Relaxed structures from a DFT study of Al on Hf's site next to W on Hf's site in HfZrO4 (Pc)

They can include metastable forms and reference structures, such as a clean host or a free molecule. Learned potentials proposed many of the starting structures, and made any amorphous part.

A periodic cell (AlHf22O96WZr24, charge +1), relaxed in HSE06:
144
Lattice="-5.2703 -10.0914 5.0721 -5.2277 5.0457 -10.1443 5.2845 -5.0457 -10.1443" pbc="T T T"
Zr -0.106 -1.272 -17.66
O -1.659 -5.148 -16.568
O -1.37 0.107 -16.445
O -0.661 -2.379 -15.918
W -2.409 -6.187 -15.235
Hf -2.38 -1.245 -15.197
Al 0.407 -3.731 -15.083
O -1.071 -4.837 -14.176
O -3.623 -5.27 -14.039
O -3.783 -0.207 -13.952
O -1.144 0.162 -13.936
O -1.918 -7.131 -13.551
O -4.513 -7.913 -13.403
O -4.508 -2.911 -13.423
O 0.736 -2.863 -13.436
O -1.891 -2.157 -13.378
Zr -0.086 -6.148 -12.783
Zr -2.75 -8.896 -12.671
Zr 2.52 -3.855 -12.668
Zr -2.712 -3.833 -12.69
Zr -0.093 -1.192 -12.661
Zr -2.748 1.167 -12.68
Zr -5.4 -6.279 -12.628
O -4.008 -5.219 -11.456
O -1.359 -4.859 -11.49
O -4.007 -10.262 -11.399
O -1.397 -9.912 -11.401
O 1.244 -5.234 -11.418
O 3.862 -4.877 -11.373
O -4.004 -0.185 -11.391
O -1.381 0.201 -11.385
O -0.724 -7.255 -10.979
O -3.344 -7.878 -10.902
O -5.977 -7.273 -10.875
O -3.312 -2.858 -10.88
O 1.933 -2.844 -10.88
O -5.957 -2.21 -10.901
O -0.693 -2.189 -10.865
O -3.34 2.232 -10.907
Hf 0.172 -8.901 -10.167
Hf -2.411 -6.216 -10.186
Hf -5.05 -3.869 -10.153
Hf 0.215 -3.862 -10.151
Hf -2.43 -11.262 -10.129
Hf -5.055 -8.934 -10.124
Hf 2.823 -6.237 -10.135
Hf -2.417 -1.165 -10.127
Hf -5.049 1.169 -10.14
O -3.792 -10.256 -8.867
O -1.171 -9.904 -8.871
O -3.807 -5.225 -8.906
O 1.45 -5.227 -8.883
O -6.436 -4.877 -8.872
O -1.181 -4.866 -8.923
O -6.415 0.188 -8.851
O -1.161 0.17 -8.855
O 4.089 -4.903 -8.84
O -3.796 -0.188 -8.834
O 0.706 -7.904 -8.36
O -1.902 -7.226 -8.394
O -4.549 -2.86 -8.35
O -7.135 -2.21 -8.359
O -4.514 2.203 -8.391
O -1.89 -12.268 -8.337
O -4.532 -7.904 -8.346
O -7.155 -7.234 -8.337
O 3.345 -7.236 -8.332
O 0.729 -2.872 -8.342
O -1.903 -2.191 -8.347
Zr -7.984 -3.887 -7.66
Zr -0.147 -11.281 -7.605
Zr -2.759 -8.893 -7.597
Zr 2.44 -8.887 -7.623
Zr -5.39 -6.239 -7.592
Zr -0.152 -6.211 -7.621
Zr -2.786 -3.858 -7.627
Zr 2.483 -3.897 -7.581
Zr -5.37 -1.161 -7.557
Zr -0.151 -1.2 -7.585
Zr -2.823 1.2 -7.532
O -4.024 -10.268 -6.316
O 1.171 -10.307 -6.273
O -1.412 -9.914 -6.321
O -4.03 -5.205 -6.337
O 1.218 -5.244 -6.336
O -9.282 -5.111 -6.313
O -1.416 -4.861 -6.348
O -6.665 -4.818 -6.313
O -4.234 -0.001 -6.273
O -1.457 0.159 -6.304
O -3.409 -2.772 -5.863
O -0.697 -12.316 -5.8
O -3.351 -7.88 -5.815
O 1.895 -7.922 -5.814
O -5.961 -7.211 -5.775
O -0.73 -7.247 -5.835
O 1.912 -2.869 -5.802
O -0.729 -2.209 -5.791
O -8.517 -2.639 -5.714
O -6.016 -2.139 -5.683
O -3.362 2.218 -5.747
Hf -2.434 -11.273 -5.053
Hf -5.074 -8.916 -5.052
Hf 0.152 -8.898 -5.077
Hf -2.45 -6.216 -5.074
Hf -5.067 -3.868 -5.053
Hf 0.182 -3.883 -5.068
Hf 0.119 -13.992 -5.003
Hf -7.704 -6.218 -5.047
Hf -2.463 -1.172 -5.034
O -3.786 -10.257 -3.789
O -1.125 -9.965 -3.788
O -9.056 -5.198 -3.79
O -3.819 -5.203 -3.81
O -1.189 -4.881 -3.803
O -6.446 -4.837 -3.785
O -3.785 -0.12 -3.811
O -1.162 0.174 -3.773
O -1.916 -12.315 -3.272
O -4.536 -7.901 -3.26
O -1.898 -7.254 -3.3
O 0.711 -2.871 -3.278
O -4.532 -2.832 -3.286
O -1.914 -2.179 -3.263
O -7.189 -7.22 -3.249
Zr -2.778 -8.902 -2.506
Zr -5.418 -6.236 -2.522
Zr -0.144 -6.243 -2.534
Zr -2.777 -3.864 -2.512
Zr -0.136 -1.19 -2.504
O -4.05 -5.224 -1.26
O -1.406 -4.876 -1.254
O -4.069 -10.27 -1.242
O -1.429 -9.936 -1.244
O -3.351 -7.9 -0.71
O -5.983 -7.247 -0.723
O -3.351 -2.867 -0.713
O -0.726 -2.201 -0.731
Hf -2.475 -11.289 0.012
Hf -5.095 -8.914 0.022
Hf -2.448 -6.225 0.026
O -3.821 -10.284 1.279
O -3.841 -5.231 1.278
O -4.533 -7.916 1.829

A periodic cell (AlHf22O96WZr24, net moment 1 μB), relaxed in HSE06:
144
Lattice="-5.2703 -10.0914 5.0721 -5.2277 5.0457 -10.1443 5.2845 -5.0457 -10.1443" pbc="T T T"
Zr -0.11 -1.254 -17.67
O -1.647 -5.168 -16.59
O -1.368 0.113 -16.441
O -0.661 -2.371 -15.91
W -2.407 -6.218 -15.217
Hf -2.376 -1.247 -15.188
Al 0.391 -3.725 -15.069
O -1.105 -4.784 -14.126
O -3.722 -5.283 -13.972
O -3.783 -0.199 -13.95
O -1.143 0.166 -13.932
O -1.917 -7.122 -13.528
O -4.511 -7.915 -13.394
O -4.513 -2.895 -13.414
O 0.735 -2.854 -13.427
O -1.901 -2.149 -13.362
Zr -0.098 -6.132 -12.775
Zr -2.754 -8.897 -12.665
Zr -5.381 -6.246 -12.652
Zr -2.725 -3.861 -12.713
Zr 2.517 -3.849 -12.661
Zr -0.103 -1.192 -12.655
Zr -2.749 1.166 -12.676
O -1.364 -4.854 -11.471
O -4.009 -10.259 -11.394
O -1.399 -9.909 -11.392
O -4.006 -5.22 -11.421
O 1.243 -5.229 -11.412
O 3.869 -4.867 -11.376
O -4.01 -0.187 -11.388
O -1.388 0.195 -11.382
O -0.719 -7.245 -10.962
O -3.333 -7.881 -10.889
O -5.964 -7.261 -10.872
O -3.311 -2.859 -10.868
O 1.925 -2.843 -10.872
O -5.954 -2.202 -10.897
O -3.333 2.213 -10.893
O -0.688 -2.183 -10.848
Hf 0.175 -8.892 -10.152
Hf -2.412 -6.211 -10.173
Hf -2.431 -11.262 -10.119
Hf -5.055 -8.921 -10.122
Hf 2.834 -6.228 -10.126
Hf -5.049 -3.861 -10.138
Hf 0.212 -3.862 -10.141
Hf -2.426 -1.173 -10.123
Hf -5.053 1.169 -10.137
O -3.792 -10.254 -8.861
O -1.166 -9.905 -8.862
O -3.801 -5.228 -8.885
O 1.458 -5.219 -8.877
O -6.426 -4.882 -8.864
O -1.176 -4.869 -8.908
O -6.417 0.19 -8.86
O 4.097 -4.891 -8.841
O -3.799 -0.187 -8.829
O -1.17 0.174 -8.849
O 0.709 -7.9 -8.35
O -1.901 -7.227 -8.379
O -7.14 -2.218 -8.386
O -4.518 2.206 -8.384
O -1.897 -12.262 -8.326
O -4.533 -7.905 -8.337
O -7.155 -7.239 -8.335
O 3.346 -7.233 -8.323
O -4.545 -2.865 -8.338
O 0.729 -2.869 -8.33
O -1.902 -2.19 -8.338
Zr -0.137 -11.278 -7.587
Zr -2.76 -8.893 -7.59
Zr 2.456 -8.905 -7.599
Zr -5.394 -6.235 -7.587
Zr -0.144 -6.216 -7.607
Zr -7.997 -3.855 -7.607
Zr -2.786 -3.857 -7.616
Zr 2.495 -3.885 -7.578
Zr -0.153 -1.195 -7.581
Zr -5.388 -1.161 -7.547
Zr -2.83 1.199 -7.527
O -4.03 -10.267 -6.311
O 1.162 -10.284 -6.277
O -1.421 -9.91 -6.313
O -9.287 -5.169 -6.305
O -4.029 -5.21 -6.325
O 1.222 -5.237 -6.332
O -6.665 -4.862 -6.313
O -1.413 -4.858 -6.34
O -4.228 -0.012 -6.26
O -1.458 0.16 -6.304
O -0.727 -12.302 -5.789
O -3.35 -7.882 -5.802
O 1.898 -7.916 -5.798
O -5.965 -7.226 -5.769
O -0.726 -7.244 -5.82
O 1.919 -2.861 -5.792
O -3.398 -2.782 -5.847
O -8.588 -2.728 -5.799
O -0.727 -2.201 -5.781
O -6.032 -2.205 -5.741
O -3.365 2.215 -5.735
Hf 0.16 -8.913 -5.063
Hf -2.448 -6.216 -5.066
Hf -5.076 -3.871 -5.054
Hf 0.187 -3.877 -5.066
Hf 0.161 -13.964 -5.028
Hf -2.445 -11.268 -5.05
Hf -5.081 -8.919 -5.046
Hf -7.71 -6.228 -5.043
Hf -2.473 -1.165 -5.033
O -3.806 -10.262 -3.782
O -1.166 -9.937 -3.784
O -9.054 -5.202 -3.782
O -3.819 -5.204 -3.798
O -1.19 -4.872 -3.802
O -6.448 -4.838 -3.778
O -3.801 -0.113 -3.806
O -1.172 0.178 -3.777
O -1.915 -12.296 -3.262
O -4.543 -7.9 -3.258
O -1.908 -7.24 -3.286
O 0.708 -2.869 -3.269
O -4.544 -2.821 -3.289
O -1.925 -2.171 -3.259
O -7.191 -7.221 -3.237
Zr -2.782 -8.902 -2.508
Zr -5.42 -6.234 -2.514
Zr -0.147 -6.238 -2.532
Zr -2.785 -3.854 -2.51
Zr -0.139 -1.185 -2.508
O -4.057 -5.214 -1.253
O -1.412 -4.869 -1.257
O -4.064 -10.269 -1.237
O -1.422 -9.923 -1.243
O -3.359 -7.89 -0.723
O -5.988 -7.247 -0.719
O -3.35 -2.857 -0.709
O -0.727 -2.203 -0.73
Hf -2.462 -11.274 0.02
Hf -5.09 -8.912 0.026
Hf -2.45 -6.221 0.022
O -3.819 -10.271 1.29
O -3.834 -5.228 1.283
O -4.553 -7.91 1.811

A periodic cell (AlHf22O96WZr24, charge -1, net moment 2 μB), relaxed in HSE06:
144
Lattice="-5.2703 -10.0914 5.0721 -5.2277 5.0457 -10.1443 5.2845 -5.0457 -10.1443" pbc="T T T"
Zr -0.107 -1.247 -17.678
O -1.562 -5.074 -16.609
O -1.367 0.118 -16.443
O -0.649 -2.349 -15.894
W -2.389 -6.188 -15.196
Hf -2.37 -1.253 -15.193
Al 0.382 -3.733 -15.072
O -1.104 -4.784 -14.114
O -3.788 -5.255 -13.965
O -3.779 -0.194 -13.959
O -1.141 0.165 -13.934
O -1.88 -7.177 -13.487
O -4.52 -7.921 -13.377
O -4.515 -2.88 -13.423
O 0.733 -2.86 -13.428
O -1.905 -2.154 -13.361
Zr -0.108 -6.149 -12.77
Zr -2.744 -8.889 -12.676
Zr -5.382 -6.233 -12.667
Zr -2.738 -3.875 -12.722
Zr 2.516 -3.855 -12.666
Zr -0.105 -1.199 -12.661
Zr -2.745 1.163 -12.682
O -1.367 -4.854 -11.471
O -4.01 -10.269 -11.388
O -1.393 -9.91 -11.4
O -4.005 -5.225 -11.415
O 1.245 -5.232 -11.412
O 3.873 -4.868 -11.384
O -4.008 -0.194 -11.399
O -1.388 0.186 -11.388
O -3.322 -7.893 -10.873
O -5.958 -7.255 -10.871
O -0.704 -7.236 -10.934
O -3.308 -2.864 -10.873
O 1.925 -2.847 -10.875
O -5.951 -2.203 -10.908
O -3.321 2.194 -10.889
O -0.684 -2.185 -10.847
Hf 0.187 -8.894 -10.152
Hf -2.411 -6.213 -10.172
Hf -2.434 -11.266 -10.128
Hf -5.053 -8.92 -10.129
Hf 2.843 -6.23 -10.125
Hf -5.05 -3.858 -10.134
Hf 0.213 -3.87 -10.145
Hf -2.428 -1.179 -10.129
Hf -5.048 1.166 -10.149
O -3.792 -10.259 -8.862
O -1.17 -9.904 -8.869
O -3.795 -5.23 -8.885
O 1.462 -5.219 -8.882
O -6.414 -4.889 -8.87
O -1.172 -4.872 -8.91
O -6.419 0.184 -8.905
O -1.171 0.171 -8.857
O 4.096 -4.892 -8.84
O -3.798 -0.184 -8.843
O 0.705 -7.902 -8.357
O -1.908 -7.223 -8.368
O -7.148 -2.214 -8.406
O -4.522 2.197 -8.381
O -1.906 -12.261 -8.326
O -4.535 -7.911 -8.336
O -7.156 -7.243 -8.339
O 3.352 -7.236 -8.323
O -4.539 -2.862 -8.346
O 0.73 -2.873 -8.332
O -1.899 -2.188 -8.339
Zr -0.136 -11.271 -7.593
Zr -2.762 -8.895 -7.597
Zr 2.482 -8.933 -7.595
Zr -5.397 -6.233 -7.592
Zr -0.138 -6.226 -7.609
Zr -2.787 -3.855 -7.617
Zr 2.503 -3.885 -7.585
Zr -8.01 -3.819 -7.559
Zr -0.147 -1.194 -7.588
Zr -5.411 -1.146 -7.549
Zr -2.826 1.191 -7.535
O -4.029 -10.271 -6.317
O 1.175 -10.28 -6.313
O -1.417 -9.908 -6.321
O -9.291 -5.219 -6.304
O -4.032 -5.212 -6.331
O 1.226 -5.232 -6.34
O -6.666 -4.886 -6.32
O -1.409 -4.857 -6.347
O -4.173 -0.049 -6.26
O -1.438 0.167 -6.314
O -0.729 -12.292 -5.787
O -3.348 -7.888 -5.802
O 1.898 -7.912 -5.8
O -5.965 -7.238 -5.775
O -0.723 -7.241 -5.817
O 1.926 -2.856 -5.794
O -8.613 -2.825 -5.768
O -3.374 -2.803 -5.836
O -6.023 -2.236 -5.811
O -0.72 -2.195 -5.786
O -3.365 2.202 -5.735
Hf -2.445 -11.269 -5.058
Hf -5.082 -8.924 -5.054
Hf 0.172 -8.926 -5.073
Hf -2.446 -6.214 -5.076
Hf -5.085 -3.863 -5.067
Hf 0.192 -3.873 -5.077
Hf -2.479 -1.155 -5.05
Hf 0.19 -13.954 -5.038
Hf -7.712 -6.233 -5.047
O -3.815 -10.269 -3.786
O -1.192 -9.92 -3.793
O -9.054 -5.214 -3.777
O -3.815 -5.211 -3.804
O -6.441 -4.858 -3.791
O -1.187 -4.868 -3.818
O -3.805 -0.119 -3.805
O -1.177 0.181 -3.788
O -1.918 -12.288 -3.265
O -4.547 -7.907 -3.264
O -1.917 -7.231 -3.286
O 0.71 -2.87 -3.272
O -4.536 -2.828 -3.296
O -1.925 -2.167 -3.268
O -7.19 -7.227 -3.235
Zr -2.783 -8.903 -2.52
Zr -5.417 -6.234 -2.521
Zr -0.147 -6.234 -2.546
Zr -2.784 -3.852 -2.528
Zr -0.14 -1.181 -2.52
O -4.052 -5.214 -1.265
O -1.408 -4.868 -1.281
O -4.054 -10.272 -1.24
O -1.42 -9.918 -1.25
O -3.361 -7.889 -0.737
O -5.985 -7.245 -0.717
O -3.343 -2.858 -0.718
O -0.724 -2.206 -0.736
Hf -2.456 -11.263 0.024
Hf -5.081 -8.912 0.023
Hf -2.447 -6.218 0
O -3.815 -10.257 1.294
O -3.833 -5.232 1.264
O -4.563 -7.907 1.811

A periodic cell (AlHf22O96WZr24, charge +1), relaxed in DD-r2SCAN (20.5% exact exchange):
144
Lattice="-5.2573 -10.0683 5.0593 -5.2122 5.0342 -10.1186 5.2723 -5.0342 -10.1186" pbc="T T T"
Zr -0.096 -1.259 -17.619
O -1.643 -5.131 -16.519
O -1.351 0.115 -16.402
O -0.652 -2.371 -15.868
W -2.404 -6.167 -15.195
Hf -2.368 -1.236 -15.158
Al 0.409 -3.718 -15.039
O -1.078 -4.814 -14.136
O -3.625 -5.264 -13.996
O -3.775 -0.211 -13.917
O -1.144 0.172 -13.902
O -1.917 -7.101 -13.502
O -4.502 -7.9 -13.359
O -4.499 -2.911 -13.375
O 0.729 -2.863 -13.39
O -1.889 -2.138 -13.333
Zr -0.083 -6.131 -12.747
Zr -2.697 -3.823 -12.659
Zr -2.736 -8.872 -12.635
Zr -5.377 -6.255 -12.598
Zr 2.517 -3.843 -12.634
Zr -0.088 -1.183 -12.626
Zr -2.735 1.167 -12.647
O -1.342 -4.84 -11.455
O -3.984 -10.238 -11.366
O -1.38 -9.883 -11.368
O -3.983 -5.207 -11.421
O 1.253 -5.223 -11.386
O -3.981 -0.184 -11.359
O -1.365 0.208 -11.355
O 3.865 -4.857 -11.343
O -3.327 -7.859 -10.859
O -0.715 -7.231 -10.936
O -5.933 -2.196 -10.858
O -3.323 2.227 -10.867
O -5.951 -7.247 -10.836
O -3.295 -2.851 -10.838
O 1.935 -2.838 -10.838
O -0.683 -2.176 -10.822
Hf -2.402 -6.195 -10.156
Hf -2.42 -11.231 -10.101
Hf -5.038 -8.91 -10.097
Hf 0.177 -8.879 -10.136
Hf 2.82 -6.215 -10.108
Hf -5.033 -3.858 -10.125
Hf 0.218 -3.852 -10.123
Hf -2.408 -1.157 -10.1
Hf -5.032 1.169 -10.113
O -3.8 -5.218 -8.881
O 1.444 -5.218 -8.861
O -6.421 -4.856 -8.851
O -1.181 -4.843 -8.899
O -3.785 -10.236 -8.844
O -1.171 -9.87 -8.849
O 4.076 -4.878 -8.82
O -3.789 -0.191 -8.812
O -6.4 0.2 -8.825
O -1.165 0.184 -8.831
O -1.899 -7.195 -8.358
O -4.503 2.193 -8.361
O -1.89 -12.224 -8.302
O -4.524 -7.893 -8.312
O 0.701 -7.893 -8.323
O -7.139 -7.203 -8.305
O 3.333 -7.203 -8.3
O -4.54 -2.861 -8.317
O 0.723 -2.872 -8.307
O -7.119 -2.191 -8.325
O -1.901 -2.171 -8.314
Zr -0.142 -11.25 -7.583
Zr -2.747 -8.87 -7.575
Zr 2.444 -8.862 -7.599
Zr -5.37 -6.219 -7.571
Zr -0.146 -6.191 -7.598
Zr -7.96 -3.874 -7.637
Zr 2.483 -3.884 -7.56
Zr -2.772 -3.846 -7.605
Zr -0.146 -1.191 -7.565
Zr -5.351 -1.155 -7.534
Zr -2.809 1.2 -7.512
O -4.001 -10.244 -6.296
O -1.395 -9.883 -6.302
O -4.007 -5.192 -6.316
O 1.229 -5.234 -6.316
O -9.245 -5.102 -6.293
O -6.636 -4.8 -6.295
O -1.4 -4.841 -6.328
O -4.21 -0.003 -6.25
O -1.441 0.167 -6.286
O 1.182 -10.289 -6.248
O -0.69 -12.278 -5.771
O -3.335 -7.861 -5.784
O 1.897 -7.906 -5.781
O -0.721 -7.222 -5.803
O 1.914 -2.862 -5.772
O -3.398 -2.762 -5.836
O -0.722 -2.196 -5.761
O -5.939 -7.186 -5.744
O -8.493 -2.639 -5.688
O -6.001 -2.129 -5.65
O -3.347 2.211 -5.715
Hf 0.154 -8.875 -5.06
Hf -2.441 -6.195 -5.058
Hf 0.185 -3.872 -5.054
Hf 0.126 -13.955 -4.992
Hf -2.426 -11.24 -5.039
Hf -5.058 -8.892 -5.036
Hf -7.682 -6.198 -5.032
Hf -5.051 -3.859 -5.037
Hf -2.457 -1.16 -5.022
O -3.783 -10.238 -3.78
O -1.131 -9.928 -3.778
O -9.037 -5.191 -3.778
O -3.814 -5.194 -3.799
O -1.191 -4.857 -3.792
O -6.434 -4.815 -3.776
O -3.783 -0.119 -3.803
O -1.165 0.186 -3.765
O -1.915 -12.269 -3.251
O -1.898 -7.221 -3.278
O 0.704 -2.871 -3.258
O -4.525 -2.832 -3.264
O -4.529 -7.889 -3.239
O -7.174 -7.189 -3.228
O -1.917 -2.157 -3.244
Zr -2.766 -8.88 -2.498
Zr -5.399 -6.216 -2.513
Zr -0.139 -6.223 -2.525
Zr -2.764 -3.851 -2.503
Zr -0.133 -1.182 -2.498
O -4.028 -5.213 -1.251
O -4.046 -10.247 -1.236
O -1.412 -9.904 -1.238
O -1.392 -4.858 -1.246
O -3.336 -7.882 -0.693
O -5.961 -7.223 -0.706
O -3.336 -2.86 -0.694
O -0.719 -2.189 -0.717
Hf -2.464 -11.256 0.013
Hf -5.079 -8.892 0.023
Hf -2.439 -6.204 0.029
O -3.817 -10.263 1.276
O -3.833 -5.22 1.279
O -4.528 -7.903 1.836

A periodic cell (AlHf22O96WZr24, net moment 1 μB), relaxed in DD-r2SCAN (20.5% exact exchange):
144
Lattice="-5.2573 -10.0683 5.0593 -5.2122 5.0342 -10.1186 5.2723 -5.0342 -10.1186" pbc="T T T"
Zr -0.101 -1.246 -17.633
O -1.63 -5.152 -16.548
O -1.35 0.118 -16.403
O -0.652 -2.365 -15.865
W -2.399 -6.199 -15.181
Hf -2.365 -1.239 -15.156
Al 0.392 -3.716 -15.028
O -1.103 -4.765 -14.095
O -3.717 -5.274 -13.941
O -3.776 -0.205 -13.921
O -1.143 0.174 -13.904
O -1.914 -7.095 -13.485
O -4.5 -7.904 -13.358
O -4.504 -2.898 -13.372
O 0.73 -2.856 -13.385
O -1.898 -2.133 -13.324
Zr -0.093 -6.118 -12.745
Zr -2.71 -3.851 -12.685
Zr -2.739 -8.875 -12.637
Zr -5.361 -6.228 -12.625
Zr 2.516 -3.839 -12.633
Zr -0.098 -1.185 -12.626
Zr -2.736 1.163 -12.649
O -3.986 -10.238 -11.367
O -1.383 -9.883 -11.366
O -3.983 -5.21 -11.395
O 1.253 -5.221 -11.385
O 3.872 -4.851 -11.351
O -1.347 -4.837 -11.443
O -3.988 -0.189 -11.363
O -1.372 0.199 -11.357
O -3.318 -7.865 -10.853
O -0.71 -7.225 -10.924
O -5.931 -2.192 -10.862
O -3.317 2.205 -10.858
O -5.941 -7.24 -10.837
O -3.295 -2.854 -10.832
O 1.927 -2.84 -10.835
O -0.679 -2.173 -10.811
Hf -2.421 -11.235 -10.098
Hf -5.038 -8.902 -10.101
Hf 0.18 -8.874 -10.128
Hf -2.403 -6.193 -10.15
Hf 2.83 -6.209 -10.105
Hf -5.033 -3.853 -10.117
Hf 0.214 -3.855 -10.119
Hf -2.416 -1.167 -10.102
Hf -5.036 1.165 -10.116
O -3.795 -5.223 -8.868
O 1.45 -5.213 -8.861
O -1.177 -4.848 -8.891
O -3.785 -10.237 -8.845
O -1.167 -9.875 -8.846
O -6.412 -4.864 -8.849
O 4.083 -4.869 -8.826
O -3.792 -0.192 -8.814
O -6.402 0.198 -8.842
O -1.173 0.184 -8.832
O -1.9 -7.199 -8.351
O -7.123 -2.202 -8.36
O -4.508 2.193 -8.36
O -1.897 -12.221 -8.298
O -4.525 -7.897 -8.31
O 0.704 -7.892 -8.322
O -7.14 -7.211 -8.308
O 3.334 -7.203 -8.297
O -4.537 -2.868 -8.312
O 0.723 -2.873 -8.302
O -1.901 -2.172 -8.311
Zr -0.132 -11.249 -7.571
Zr -2.748 -8.874 -7.575
Zr 2.457 -8.883 -7.582
Zr -5.375 -6.218 -7.572
Zr -0.139 -6.199 -7.591
Zr 2.494 -3.876 -7.563
Zr -7.973 -3.847 -7.593
Zr -2.772 -3.849 -7.601
Zr -0.148 -1.189 -7.567
Zr -5.369 -1.158 -7.531
Zr -2.817 1.196 -7.513
O 1.17 -10.262 -6.263
O -4.008 -10.245 -6.298
O -1.406 -9.883 -6.3
O -9.251 -5.161 -6.292
O -4.006 -5.2 -6.312
O 1.233 -5.229 -6.318
O -6.636 -4.846 -6.301
O -1.397 -4.842 -6.326
O -1.441 0.166 -6.292
O -4.201 -0.019 -6.244
O -0.72 -12.269 -5.765
O -3.335 -7.867 -5.778
O 1.899 -7.901 -5.772
O -0.718 -7.222 -5.795
O 1.92 -2.858 -5.768
O -3.383 -2.778 -5.825
O -8.562 -2.726 -5.779
O -0.72 -2.19 -5.757
O -5.943 -7.204 -5.745
O -6.011 -2.197 -5.716
O -3.352 2.205 -5.709
Hf 0.162 -8.893 -5.053
Hf -2.439 -6.198 -5.057
Hf 0.189 -3.869 -5.058
Hf 0.165 -13.932 -5.021
Hf -2.437 -11.239 -5.041
Hf -5.065 -8.899 -5.037
Hf -7.687 -6.21 -5.035
Hf -5.059 -3.864 -5.046
Hf -2.467 -1.155 -5.027
O -3.802 -10.245 -3.778
O -1.169 -9.905 -3.781
O -9.036 -5.196 -3.777
O -3.814 -5.199 -3.793
O -1.192 -4.851 -3.798
O -6.436 -4.819 -3.776
O -3.795 -0.114 -3.802
O -1.174 0.187 -3.775
O -1.908 -7.211 -3.272
O 0.7 -2.873 -3.255
O -4.537 -2.824 -3.274
O -1.915 -12.255 -3.247
O -4.536 -7.892 -3.243
O -7.177 -7.192 -3.223
O -1.927 -2.152 -3.246
Zr -2.771 -8.883 -2.506
Zr -5.402 -6.216 -2.512
Zr -0.143 -6.221 -2.53
Zr -2.773 -3.845 -2.508
Zr -0.136 -1.18 -2.508
O -4.036 -5.205 -1.251
O -1.398 -4.853 -1.256
O -4.041 -10.249 -1.238
O -1.407 -9.895 -1.243
O -3.344 -7.875 -0.713
O -5.967 -7.226 -0.709
O -3.336 -2.853 -0.698
O -0.72 -2.193 -0.721
Hf -2.453 -11.245 0.015
Hf -5.075 -8.893 0.021
Hf -2.441 -6.204 0.018
O -3.815 -10.254 1.28
O -3.827 -5.221 1.276
O -4.546 -7.901 1.811
